First-principles data

With PBEsol, we obtain for PtPdFe₂ [C2/m] a mass density of 12.81 g/cm3, a mean nearest-neighbour (NN) spacing of 2.644 Å, a unit-cell edge length a of 8.731 Å, a lattice parameter b of 2.681 Å, a cell parameter along the c axis of 4.650 Å and a β (conventional cell) of 100.2 °.
With PBE, we obtain for Ir₃Ni₃GeSi₂ [P-6] a mass density of 12.68 g/cm3, a mean nearest-neighbour (NN) spacing of 2.351 Å, a unit-cell edge length a of 6.011 Å, a cell parameter along the c axis of 3.689 Å and a mean distance d_avg of the 11 nearest atoms from the Ir site of 2.696 Å.
Calculations on Ti2S3Te [R-3m] with PBEsol yield a mass density of 4.356 g/cm3, a mean nearest-neighbour (NN) spacing of 2.464 Å, a unit-cell edge length a of 7.136 Å, a cell parameter along the c axis of 16.57 Å and a mean distance d_avg of the 6 nearest atoms from the Ti site of 2.493 Å.
With PBE, we obtain for WMn [Pm-3m] (remark: doubtful) a mass density of 14.74 g/cm3, a mean nearest-neighbour (NN) spacing of 2.595 Å, a unit-cell edge length a of 2.996 Å and a d_min(W–any atom) of 2.595 Å.
With PBEsol, we obtain for Hf4CN2 [Cmme] a mass density of 13.49 g/cm3, a mean nearest-neighbour (NN) spacing of 2.220 Å, a unit-cell edge length a of 6.390 Å, a lattice parameter b of 9.093 Å and a cell parameter along the c axis of 6.388 Å.
With PBE, we obtain for Ba₂BiTaO₆ [P4/mmm] a mass density of 7.719 g/cm3, a mean nearest-neighbour (NN) spacing of 2.273 Å, a unit-cell edge length a of 4.331 Å, a cell parameter along the c axis of 8.725 Å and a mean distance d_avg of the 12 nearest atoms from the Ba site of 3.074 Å.
With PBE, we obtain for NiCoAl [F-43m] ((001)-plane biaxial strain: -0.75%) a mass density of 5.826 g/cm3, a mean nearest-neighbour (NN) spacing of 2.375 Å, a shortest Ni–neighbor distance in the first coordination shell of 2.375 Å, a maximum first-shell bond length around nickel of 2.375 Å and a relative change in the (001) interplanar spacing of 1.054 %.
Calculations on VWSe4 [Cmmm] with PBEsol yield a mass density of 7.504 g/cm3, a mean nearest-neighbour (NN) spacing of 2.446 Å, a unit-cell edge length a of 8.511 Å, a lattice parameter b of 8.648 Å, a cell parameter along the c axis of 3.311 Å and a mean distance d_avg of the 6 nearest atoms from the V site of 2.435 Å.
With PBE, we obtain for Si-II a mass density of 3.023 g/cm3, a mean nearest-neighbour (NN) spacing of 2.491 Å, a unit-cell edge length a of 4.799 Å, a cell parameter along the c axis of 2.679 Å and a mean distance d_avg of the 6 nearest atoms from the Si site of 2.554 Å. In the lab, Si (Fd-3m) shows a density of 2.328 g/cm³ (300 K, n-type).
With r2SCAN, we obtain for SnO₂ [P6₂22] a mass density of 3.650 g/cm3, a mean nearest-neighbour (NN) spacing of 1.928 Å, a unit-cell edge length a of 5.999 Å, a cell parameter along the c axis of 6.599 Å and a mean distance d_avg of the 4 nearest atoms from the Sn site of 1.928 Å. In experiments on SnO2 (cassiterite, P42/mnm), the density is 6.8 g/cm³ (natural mineral, specific gravity).
Calculations on CdMnSe₂ [P-3m1] with PBE (remark: not the ground state) yield a mass density of 6.106 g/cm3, a mean nearest-neighbour (NN) spacing of 2.776 Å, a unit-cell edge length a of 3.960 Å, a cell parameter along the c axis of 6.514 Å and a mean distance d_avg of the 6 nearest atoms from the Se site of 2.808 Å.
With PBE, we obtain for Li₂ZrMoO₆ [R3] a mass density of 4.466 g/cm3, a mean nearest-neighbour (NN) spacing of 1.948 Å, a unit-cell edge length a of 5.222 Å, a cell parameter along the c axis of 14.03 Å and a mean distance d_avg of the 6 nearest atoms from the Zr site of 2.126 Å.